Calculated properties

Calculations on an O atom (bonded to 2 Ga and 1 Zn; 1.85 Å from the defect) at interstitial H (charge +1; as a hydroxyl; nearest metals Zn at 2.4 Å, Zn at 2.4 Å, Zn at 2.5 Å, In at 2.8 Å and Ga at 2.8 Å) in amorphous In-Ga-Zn oxide (In:Ga:Zn = 1:3:6) with HSE06 on r2SCAN geometries (remark: such values missed their lab check; a learned potential made the glass; includes a lasting rearrangement of the glass) yield a quadrupole coupling C_Q of ¹⁷O of 3.91 MHz.

With LAK on r2SCAN geometries, we obtain for an O atom (bonded to 1 Ga and 2 Zn; 2.90 Å from the defect) at interstitial H (charge -1; as a hydroxyl; nearest metals Ga at 2.3 Å, In at 2.8 Å, In at 2.8 Å, In at 2.9 Å and Ga at 2.9 Å) in amorphous In-Ga-Zn oxide (In:Ga:Zn = 2:3:1) (remark: such values missed their lab check; a learned potential made the glass; metals trap two of the electrons, and in HSE06 such forms are almost never as stable as charge +1; includes a lasting rearrangement of the glass) a quadrupole coupling C_Q of ¹⁷O of 4.07 MHz.

Calculations on an O atom (bonded to 3 In; 3.43 Å from the defect) at interstitial H (charge -1; as a hydroxyl; nearest metals Zn at 2.3 Å, In at 2.5 Å, Zn at 2.5 Å, In at 2.7 Å and In at 3.0 Å) in amorphous 3:1:1 indium-gallium-zinc oxide with r²SCAN (remark: such values missed their lab check; a learned potential made the glass; metals trap two of the electrons, and in HSE06 such forms are almost never as stable as charge +1) yield a quadrupole coupling C_Q of ¹⁷O of 3.94 MHz and a field-gradient asymmetry η of 0.30.

Calculations on an O atom (bonded to 3 In at 2.04 to 2.19 Å) in amorphous In-Ga oxide (In:Ga = 3:1) (defect-free, quenched sample 7) with r²SCAN (remark: such values missed their lab check; a learned potential made the glass) yield a quadrupole coupling C_Q of ¹⁷O of 4.80 MHz and a field-gradient asymmetry η of 0.47.

Calculations on an O atom (bonded to 1 In, 1 Ga and 1 Zn; 3.04 Å from the defect) at an O vacancy (charge 0; the missing O was bonded to 4 In; nearest metals In at 1.8 Å, In at 1.9 Å, In at 1.9 Å, In at 3.6 Å and In at 3.7 Å) in amorphous 5:1:3 indium-gallium-zinc oxide with r²SCAN (remark: such values missed their lab check; a learned potential made the glass) yield a quadrupole coupling C_Q of ¹⁷O of -4.85 MHz and a field-gradient asymmetry η of 0.83.

With LAK on r2SCAN geometries, we obtain for an O atom (bonded to 2 Ga; 3.69 Å from the defect) at an O vacancy (charge 0; the missing O was bonded to 3 Ga; nearest metals Ga at 2.1 Å, Ga at 2.1 Å, Ga at 2.3 Å, Ga at 3.0 Å and Ga at 3.2 Å) in Ga2O3 in the amorphous phase (remark: such values missed their lab check; a learned potential made the glass) a quadrupole coupling C_Q of ¹⁷O of 5.19 MHz.

Calculations on an O atom (bonded to 1 Ga and 3 Zn; 3.19 Å from the defect) at an O vacancy holding one H (charge +1; as H on metal; the missing O was bonded to 2 In and 1 Ga; nearest metals In at 2.1 Å, In at 2.3 Å, Ga at 2.7 Å, Zn at 3.0 Å and Ga at 3.2 Å) in amorphous 2:1:3 indium-gallium-zinc oxide with r²SCAN (remark: such values missed their lab check; a learned potential made the glass; includes a lasting rearrangement of the glass) yield a quadrupole coupling C_Q of ¹⁷O of -3.15 MHz and a field-gradient asymmetry η of 0.44.

Calculations on an O atom (bonded to 3 Ga; 3.50 Å from the defect) at interstitial H (charge -1; as a hydroxyl; nearest metals Ga at 2.4 Å, Ga at 2.5 Å, Ga at 2.6 Å, Ga at 2.8 Å and Zn at 3.0 Å) in non-crystalline Ga-Zn oxide of metal composition Ga:Zn = 2:1 with r²SCAN (remark: such values missed their lab check; a learned potential made the glass; metals trap two of the electrons; includes a lasting rearrangement of the glass) yield a quadrupole coupling C_Q of ¹⁷O of 5.15 MHz and a field-gradient asymmetry η of 0.74.

Calculations on an O atom (bonded to 3 In and 1 Ga at 2.05 to 2.20 Å) in amorphous 3:2:1 indium-gallium-zinc oxide (quenched structure 7, no defects) with r²SCAN (remark: such values missed their lab check; a learned potential made the glass) yield a quadrupole coupling C_Q of ¹⁷O of -1.99 MHz and a field-gradient asymmetry η of 0.32.

With r²SCAN, we obtain for an O atom (bonded to 4 Zn; 3.67 Å from the defect) at interstitial H (charge -1; as a hydroxyl; nearest metals Zn at 2.4 Å, Zn at 2.6 Å, Zn at 2.7 Å, Zn at 2.9 Å and Zn at 3.0 Å) in non-crystalline In-Zn oxide of metal composition In:Zn = 1:5 (remark: such values missed their lab check; a learned potential made the glass; it may ionize in a larger cell; metals trap two of the electrons, and in HSE06 such forms are almost never as stable as charge +1) a quadrupole coupling C_Q of ¹⁷O of -3.30 MHz and a field-gradient asymmetry η of 0.43.

Calculations on an O atom (bonded to 4 In at 2.08 to 2.31 Å) in non-crystalline In-Zn oxide of metal composition In:Zn = 2:1 (quenched structure 4, no defects) with r²SCAN (remark: such values missed their lab check; a learned potential made the glass) yield a quadrupole coupling C_Q of ¹⁷O of -2.56 MHz and a field-gradient asymmetry η of 0.43.

With HSE06 on r2SCAN geometries, we obtain for an O atom (bonded to 1 In and 3 Zn; 3.04 Å from the defect) at an O vacancy (charge +2; the missing O was bonded to 1 In and 3 Zn; nearest metals Zn at 1.6 Å, Zn at 2.2 Å, Zn at 2.2 Å, In at 3.2 Å and In at 3.3 Å) in non-crystalline In-Zn oxide of metal composition In:Zn = 1:2 (remark: such values missed their lab check; a learned potential made the glass; includes a lasting rearrangement of the glass) a quadrupole coupling C_Q of ¹⁷O of -3.91 MHz.

Calculations on an O atom (bonded to 2 In and 1 Ga; 3.02 Å from the defect) at an O vacancy holding one H (charge -1; as H on metal; the missing O was bonded to 1 In, 1 Ga and 1 Zn; nearest metals Ga at 1.8 Å, Zn at 1.9 Å, Zn at 2.5 Å, In at 2.7 Å and Ga at 3.6 Å) in amorphous 2:1:2 indium-gallium-zinc oxide with LAK on r2SCAN geometries (remark: such values missed their lab check; a learned potential made the glass; it may ionize in a larger cell; metals trap two of the electrons, and in HSE06 such forms are almost never as stable as charge +1) yield a quadrupole coupling C_Q of ¹⁷O of 4.93 MHz.

With HSE06 on r2SCAN geometries, we obtain for an O atom (bonded to 4 In; 2.83 Å from the defect) at interstitial H (charge -1; as H on metal; nearest metals In at 1.9 Å, In at 2.0 Å, In at 2.9 Å, In at 3.1 Å and In at 3.3 Å) in non-crystalline In-Zn oxide of metal composition In:Zn = 5:1 (remark: such values missed their lab check; a learned potential made the glass; usually not the lowest form at this charge; includes a lasting rearrangement of the glass) a quadrupole coupling C_Q of ¹⁷O of -2.30 MHz.

With HSE06 on r2SCAN geometries, we obtain for an O atom (bonded to 3 In at 2.14 to 2.17 Å) in In2O3 in the amorphous phase (quenched structure 5, no defects) (remark: such values missed their lab check; a learned potential made the glass; the sign means little, as η is near 1) a quadrupole coupling C_Q of ¹⁷O of 5.17 MHz.

Calculations on an O atom (bonded to 2 In, 1 Ga and 1 Zn; 3.84 Å from the defect) at an O vacancy holding one H (charge -1; as H on metal; the missing O was bonded to 1 In, 1 Ga and 2 Zn; nearest metals Zn at 1.3 Å, Ga at 1.9 Å, Zn at 1.9 Å, In at 2.6 Å and Ga at 3.2 Å) in amorphous InGaZnO4 (cooled at 3 K/ps) with r²SCAN (remark: such values missed their lab check; a learned potential made the glass; it may ionize in a larger cell; metals trap two of the electrons, and in HSE06 such forms are almost never as stable as charge +1) yield a quadrupole coupling C_Q of ¹⁷O of -2.17 MHz and a field-gradient asymmetry η of 0.28.